Simulation summary

When Ga₂CaSr₃ (P4/mmm) is calculated with r2SCAN+D4, the density of states N(E) averaged over approximately E_F ± 0.2 eV is 0.682 states/eV per atom. We ran HSE06 on GaCoHfMg (F4̄3m) (remark: doubtful: a missing or small moment may come from starting with too little spin, or none) and found that its density of states N(E) averaged over approximately E_F ± 0.2 eV is 0.407 states/eV per atom, its Fermi-surface average of v_F is 3.378 10⁵ m/s, its isotropic shear modulus μ (Hill approximation) is 47.25 GPa, its aggregate Young's modulus Y (VRH) is 125.5 GPa, its elastic constant C11 is 153.2 GPa and its elastic constant C12 is 106.2 GPa.